Calculated properties

vdW-DF2 gives HF on the bare ruthenium (10-10) surface (intact molecule, surface coverage 1.09 nm^-2) (remark: the same calculation in r2SCAN+rVV10 missed its lab check) an adsorption energy (negative if bound) of -0.25 eV.